First-principles data

r2SCAN+rVV10 gives KSrBiCl6 [P-31c] a band centre from the valence band top (filled shells, Cl 3p) of -1.35 eV.
r2SCAN+rVV10 gives Ca3Y3AgTe8 [R-3m, No. 166] a band centre from the valence band top (filled shells, Te 5p) of -2.94 eV.
r2SCAN+rVV10 predicts that Rb3Al2Bi3 [Cmcm] has a band centre from the valence band top (filled shells, Bi 6p) of -1.83 eV.
r2SCAN+rVV10 gives Cs2SrCeSe4 [P2/m, No. 10] a band centre from the valence band top (filled shells, Se 4p) of -1.18 eV.
r2SCAN+rVV10 predicts that FrCeZnTe3 [Cmcm, No. 63] has a band centre from the valence band top (filled shells, Te 5s) of -10.97 eV, an electrons per atom (filled shells, Te 5p) of 4.8 and a band centre from the valence band top (filled shells, Te 5p) of -2.29 eV.
r2SCAN+rVV10 predicts that K3La2BiTe6 [C2/m, No. 12] has a band centre from the valence band top (filled shells, Bi 6s) of -10.17 eV, an electrons per atom (filled shells, Bi 6p) of 2.4, an electrons per atom (filled shells, Te 5s) of 1.8, a band centre from the valence band top (filled shells, Te 5s) of -9.56 eV, an electrons per atom (filled shells, Te 5p) of 4.8 and a band centre from the valence band top (filled shells, Te 5p) of -1.08 eV.
r2SCAN+rVV10 predicts that KHgPaCl6 [P-31c, No. 163] has a band centre from the valence band top (filled shells, Pa 5f) of -3.00 eV, an electrons per atom (filled shells, Cl 3p) of 5.3 and a band centre from the valence band top (filled shells, Cl 3p) of -3.24 eV.
r2SCAN+rVV10 predicts that Hg3HfSe2Cl6 [P21/c, No. 14] has a band centre from the valence band top (filled shells, Cl 3p) of -1.74 eV.
r2SCAN gives BaY2MnS5 [I4/mcm] a band centre from the valence band top (filled shells, S 3p) of -2.54 eV.
r2SCAN predicts that AgCu2PS4 [I-42m, No. 121] has a band centre from the valence band top (filled shells, S 3p) of -4.18 eV.
r2SCAN+rVV10 predicts that CsLa2CuTeS3 [Cmcm, No. 63] has a band centre from the valence band top (filled shells, S 3p) of -2.53 eV.
r2SCAN+rVV10 gives Na4Ca2GeAs4 [Cc, No. 9] a band centre from the valence band top (filled shells, As 4p) of -1.65 eV.